DFT results

Cs2IrFCl5 (1 0 0) in I4mm, no. 107, film thickness 10.7 Å | r2SCAN+D3(BJ) | magnetic moment 0.11 μ_B/atom
ScFe6Ge6 in P6/mmm | DFT-r2SCAN (remark: not the ground state) | magnetic moment 1.02 μ_B/atom
FeTeO3F (0 0 1) in P2_1/c, no. 14, film thickness 6.2 Å | HSE12s (remark: not the ground state) | magnetic moment 0.83 μ_B/atom
Y6MnAs2 (10-10) in P-62m, no. 189, film thickness 6.7 Å | DFT-PBEsol | magnetic moment 0.13 μ_B/atom